DFT results

Q: What does HSE06-D3(BJ)//r²SCAN+rVV10 give for the reaction Al* + F* + Sn(acac)2(g) → Al(acac)* + SnF(acac)(g) at a top Al atom (originally bonded to 3 O and 3 F) on fluorinated alpha-Al$_{2}$O$_{3}$(0001), 15.3 F/nm² (1.37 nm² cell) (remark: not checked against measurements)?
A: The reaction energy of the ligand uptake step is 1.18 eV.